Simulation summary

| crystal | case | method | remark | result |
|---|---|---|---|---|
| amorphous ternary oxide containing indium and gallium in a mole ratio of 1 to 1 | O atom (bonded to 1 In and 2 Ga; 2.99 Å from the defect) at an O vacancy holding one H (charge -1; as H on metal; the missing O was bonded to 1 In and 2 Ga; nearest metals Ga at 1.9 Å, Ga at 2.1 Å, In at 2.2 Å, In at 3.5 Å and Ga at 3.7 Å) | DFT-r2SCAN | not checked against measurements; a learned potential made the glass; metals trap two of the electrons, and in HSE06 such forms are almost never as stable as charge +1; without the cell's charged background, about 0.2 eV higher per unit of positive charge; with the core hole its sign may differ | initial-state O 1s binding-energy shift (relative to its element's mean in the defect-free film) -0.30 eV; initial-state O 1s binding-energy shift (relative to the same atom without the defect) -0.10 eV |
| InGaZnO4 (amorphous, low density, 4.75 g/cm³) | O atom (bonded to 3 In and 1 Ga; 3.19 Å from the defect) at interstitial H (charge -1; as H on metal; nearest metals Ga at 1.7 Å, In at 2.0 Å, In at 2.4 Å, In at 3.2 Å and Ga at 3.4 Å) | DFT-r2SCAN | not checked against measurements; a learned potential made the glass; usually not the lowest form at this charge; without the cell's charged background, about 0.2 eV higher per unit of positive charge; with the core hole its sign may differ | initial-state O 1s binding-energy shift (relative to its element's mean in the defect-free film) 0.25 eV; initial-state O 1s binding-energy shift (relative to the same atom without the defect) -0.08 eV |
| amorphous InGaZnO_x (In/Ga/Zn molar ratio 3/1/1) | O atom (bonded to 3 In and 1 Ga; 2.99 Å from the defect) at an O vacancy (charge +2; the missing O was bonded to 2 In and 2 Zn; nearest metals Zn at 2.2 Å, Zn at 2.7 Å, In at 2.9 Å, Ga at 3.1 Å and Ga at 3.1 Å) | DFT-r2SCAN | not checked against measurements; a learned potential made the glass; without the cell's charged background, about 0.2 eV higher per unit of positive charge; with the core hole its sign may differ | initial-state O 1s binding-energy shift (relative to its element's mean in the defect-free film) 0.65 eV; initial-state O 1s binding-energy shift (relative to the same atom without the defect) -0.04 eV |
| amorphous InGaZnO_x (In/Ga/Zn molar ratio 2/1/2) | O atom (bonded to 2 In and 2 Zn; 2.75 Å from the defect) at interstitial H (charge -1; as a hydroxyl; nearest metals Zn at 2.5 Å, In at 2.6 Å, Ga at 2.6 Å, Zn at 2.6 Å and Zn at 2.7 Å) | DFT-r2SCAN | not checked against measurements; a learned potential made the glass; it may ionize in a larger cell; metals trap two of the electrons, and in HSE06 such forms are almost never as stable as charge +1; without the cell's charged background, about 0.2 eV higher per unit of positive charge; with the core hole its sign may differ | initial-state O 1s binding-energy shift (relative to its element's mean in the defect-free film) 0.09 eV; initial-state O 1s binding-energy shift (relative to the same atom without the defect) -0.10 eV |
| amorphous InGaZnO_x (In/Ga/Zn molar ratio 5/1/6) | O atom (bonded to 2 In and 2 Zn; 2.27 Å from the defect) at interstitial H (charge +1; as a hydroxyl; nearest metals Zn at 2.3 Å, In at 2.4 Å, In at 2.5 Å, Zn at 2.6 Å and In at 3.0 Å) | DFT-r2SCAN | not checked against measurements; a learned potential made the glass; without the cell's charged background, about 0.2 eV higher per unit of positive charge; with the core hole its sign may differ | initial-state O 1s binding-energy shift (relative to its element's mean in the defect-free film) 0.36 eV; initial-state O 1s binding-energy shift (relative to the same atom without the defect) 0.13 eV |
| amorphous InGaZnO_x (In/Ga/Zn molar ratio 1/3/6) | O atom (bonded to 2 Ga and 1 Zn; 3.56 Å from the defect) at interstitial H (charge -1; as H on metal; nearest metals Ga at 1.6 Å, Zn at 1.9 Å, Zn at 2.6 Å, Ga at 2.7 Å and Ga at 3.1 Å) | DFT-r2SCAN | not checked against measurements; a learned potential made the glass; usually not the lowest form at this charge; without the cell's charged background, about 0.2 eV higher per unit of positive charge; with the core hole its sign may differ | initial-state O 1s binding-energy shift (relative to its element's mean in the defect-free film) -0.16 eV; initial-state O 1s binding-energy shift (relative to the same atom without the defect) -0.15 eV |
| amorphous InGaZnO_x (In/Ga/Zn molar ratio 10/1/1) | O atom (bonded to 2 In, 1 Ga and 1 Zn; 3.61 Å from the defect) at interstitial H (charge -1; as H on metal; nearest metals In at 1.9 Å, In at 2.0 Å, Ga at 2.8 Å, Ga at 3.0 Å and In at 3.1 Å) | DFT-r2SCAN | not checked against measurements; a learned potential made the glass; usually not the lowest form at this charge; without the cell's charged background, about 0.2 eV higher per unit of positive charge; with the core hole its sign may differ | initial-state O 1s binding-energy shift (relative to its element's mean in the defect-free film) 0.78 eV; initial-state O 1s binding-energy shift (relative to the same atom without the defect) -0.06 eV |
| a-Al2O3/a-In3GaZn2O8 stack | model's only O atom bonded to two Zn and one In in the amorphous In3GaZn2O8 in a stack | PBEsol on HSE06 geometries | atoms' shifts narrowly missed their lab check; one small model of the interface | initial-state O 1s binding-energy shift (relative to the mean line inside the amorphous In3GaZn2O8) -0.53 eV |
| amorphous InGaZnO_x (In/Ga/Zn molar ratio 1/4/1) | O atom (bonded to 2 Ga and 1 Zn; 2.91 Å from the defect) at an O vacancy holding one H (charge -1; as H on metal; the missing O was bonded to 3 Ga; nearest metals Ga at 1.8 Å, Ga at 2.2 Å, Ga at 2.4 Å, Ga at 2.8 Å and Zn at 3.2 Å) | DFT-r2SCAN | not checked against measurements; a learned potential made the glass; it may ionize in a larger cell; metals trap two of the electrons, and in HSE06 such forms are almost never as stable as charge +1; without the cell's charged background, about 0.2 eV higher per unit of positive charge; with the core hole its sign may differ | initial-state O 1s binding-energy shift (relative to its element's mean in the defect-free film) -0.03 eV; initial-state O 1s binding-energy shift (relative to the same atom without the defect) -0.19 eV |
| amorphous InGaZnO_x (In/Ga/Zn molar ratio 4/2/3) | O atom (bonded to 2 In and 2 Ga; 2.77 Å from the defect) at an O vacancy holding one H (charge +1; as H on metal; the missing O was bonded to 3 In and 1 Zn; nearest metals In at 2.1 Å, In at 2.3 Å, Zn at 2.3 Å, In at 2.4 Å and Zn at 3.2 Å) | DFT-r2SCAN | not checked against measurements; a learned potential made the glass; without the cell's charged background, about 0.2 eV higher per unit of positive charge; with the core hole its sign may differ | initial-state O 1s binding-energy shift (relative to its element's mean in the defect-free film) 0.40 eV; initial-state O 1s binding-energy shift (relative to the same atom without the defect) 0.21 eV |
| amorphous InGaZnO_x (In/Ga/Zn molar ratio 1/3/2) | O atom (bonded to 2 Ga and 1 Zn; 2.63 Å from the defect) at an O vacancy holding one H (charge -1; as H on metal; the missing O was bonded to 1 In, 1 Ga and 2 Zn; nearest metals Ga at 1.5 Å, Zn at 1.9 Å, Zn at 2.6 Å, In at 2.7 Å and Ga at 3.6 Å) | DFT-r2SCAN | not checked against measurements; a learned potential made the glass; it may ionize in a larger cell; metals trap two of the electrons, and in HSE06 such forms are almost never as stable as charge +1; without the cell's charged background, about 0.2 eV higher per unit of positive charge; with the core hole its sign may differ | initial-state O 1s binding-energy shift (relative to its element's mean in the defect-free film) -0.35 eV; initial-state O 1s binding-energy shift (relative to the same atom without the defect) -0.70 eV |
| amorphous InGaZnO_x (In/Ga/Zn molar ratio 2/1/1) | O atom (bonded to 3 In and 1 Zn; 3.05 Å from the defect) at interstitial H (charge +1; as a hydroxyl; nearest metals Zn at 2.5 Å, In at 2.6 Å, In at 2.7 Å, In at 2.9 Å and In at 3.2 Å) | DFT-r2SCAN | not checked against measurements; a learned potential made the glass; without the cell's charged background, about 0.2 eV higher per unit of positive charge; with the core hole its sign may differ | initial-state O 1s binding-energy shift (relative to its element's mean in the defect-free film) 0.52 eV; initial-state O 1s binding-energy shift (relative to the same atom without the defect) 0.01 eV |